| Compound | Space group | System | Functional | Remark | Result |
|---|---|---|---|---|---|
| threefold-coordinated Si with two O and one Si neighbours and an unpaired dangling bond, near the SiO2/Si(001) interface (model 2) | - | 0.9 Å into the amorphous SiO2 from interface 1, total charge 0, reaction: Si• + HCl → Si-Cl + H | r2SCAN+rVV10 | one path at one site in one model; not checked against measurements | energy of the initial state relative to the neutral dangling bond alone and HCl in the gas -0.42 eV; energy of the final state relative to the neutral dangling bond alone and HCl in the gas -0.20 eV; reaction energy from separated reactants to separated products -0.05 eV |
| hydroxylated tetragonal SrTiO3(001), SrO-ended, with 3.3 OH that bridge two Sr and 3.3 lattice OH per nm² | - | etch step *Sr + *OH + HCl(g) → *Sr-Cl + H2O(g) (HCl turning OH into H2O, with its Cl going to Sr), 1.21 nm² cell | RPBE//r2SCAN+rVV10 | not checked against measurements; a better way to the gas may need less; the surface is metastable, as it has a lower form | desorption energy of the gaseous product 0.67 eV |
| β-Si3N4(0001) with 6.0 × 10¹⁴ NH2/cm² and 6.0 × 10¹⁴ NH/cm² | - | etch step (*N)2(*NH)Si(SH) + HF(g) → (*N)2(*NH)SiF + H2S(g) (HF replacing SH), 1.50 nm² cell | HSE06-D3(BJ)//r2SCAN+rVV10 | - | computed gap of the thin slab with its surface states (before the step) 4.36 eV; highest occupied level of the slab (before the step, relative to vacuum) -5.16 eV; lowest unoccupied level of the slab (before the step, relative to vacuum) -0.80 eV; computed gap of the thin slab with its surface states (at the transition state) 4.32 eV; computed gap of the thin slab with its surface states (after the step, with any gaseous product gone) 4.30 eV; highest occupied level of the slab (after the step, with any gaseous product gone, relative to vacuum) -5.05 eV |
| a-InGaO (In:Ga = 3:1) | - | O atom (bonded to 4 In; 3.19 Å from the defect) at an O vacancy holding one H (charge -1; as H on metal; the missing O was bonded to 1 In and 2 Ga; nearest metals Ga at 1.8 Å, In at 2.0 Å, Ga at 2.7 Å, Ga at 3.0 Å and Ga at 3.5 Å) | r²SCAN | such values missed their lab check; a learned potential made the glass; it may ionize in a larger cell; metals trap two of the electrons, and in HSE06 such forms are almost never as stable as charge +1 | quadrupole coupling C_Q of ¹⁷O -3.20 MHz; field-gradient asymmetry η 0.79 |
| gas-phase dissociation BHMe → BMe + H | - | - | CCSD(T)//ωB97X-D3(BJ) | not checked against measurements | bond dissociation energy at 0 K 3.04 eV |
| gaseous Mn(OAc)2⁺ | - | quintet, cation of: bis(acetato)manganese | ωB97X-D3(BJ) | - | zero-point energy 2.821 eV |
| an extra La atom in organosilicate glass (SiCOH) with one methyl group to each Si | - | charge +2, mean over cells' lowest sites | r²SCAN | the glass is a bond-switching model | Bader charge of La 1.72 e; net spin moment 1 μB |
| zero-bias MIM junction of FE HfO2(001) (Pca2_1) with Au(111) on both sides | - | 8 cation planes thick, fcc Au strained to fit the film, abrupt single-domain model, polarization counted from cubic fluorite | PBEsol on r2SCAN+rVV10 geometries | the same calculation in HSE06 missed its lab check; an electrode reconstructed | electron barrier (interface that the polarization points away from) 2.83 eV; electron barrier (interface that the polarization points toward) 2.83 eV; hole barrier (interface that the polarization points away from) 1.60 eV; hole barrier (interface that the polarization points toward) 1.61 eV |
| low-density amorphous InGaZnO4 (5.24 g/cm³) | - | O atom (of a hydroxyl; neighbours Zn at 1.97 Å (which has 4 O), In at 2.16 Å (3 O), In at 2.55 Å (6 O); H at 0.968 Å; 0.97 Å from the defect) at interstitial H (charge -1; as a hydroxyl; nearest metals Zn at 2.4 Å, In at 2.6 Å, In at 3.0 Å, Ga at 3.2 Å and Ga at 3.2 Å) | HSE06 on r2SCAN geometries | such values missed their lab check; a learned potential made the glass; metals trap two of the electrons, and in HSE06 such forms are almost never as stable as charge +1; includes a lasting rearrangement of the glass | quadrupole coupling C_Q of ¹⁷O -6.73 MHz; field-gradient asymmetry η 0.44 |
| rutile SnO2 | - | point defect v_O, charge +1, spin 1/2, about C2v symmetry, nucleus: O with 3 Sn at 2.05 to 2.12 Å, 2.05 Å from the atom with the most spin | HSE06 | - | net p spin on the atom (in its PAW sphere) 0.049 electrons |
| bixbyite In2O3 | Ia-3 | point defect v_In, on the In site with 6 O neighbours at a mean 2.18 Å, net spin 1 μB at charge -2 and 0 μB at charge -3, in a metastable form at charge -2 | HISS | one charge is never the lowest (negative U); the host also self-traps holes; such barriers missed their lab check, and real ones can be far lower | Marcus capture barrier (hole capture at charge -3) 0.19 eV |
| WC | P-6m2 | (0001)-oriented surface, WC-type structure, 17.0 Å slab, relaxed in the 1×1 cell, cut between atomic planes 1.42 Å apart, with C outermost on one side and W on the other, on the side cut with W outermost, for the C atom 1.35 Å below the outermost atom | r²SCAN | - | outward displacement from the bulk site 0.03 Å; lateral displacement from the bulk site 0.00 Å; Bader charge -1.40 e; shortest C-W distance 2.159 Å |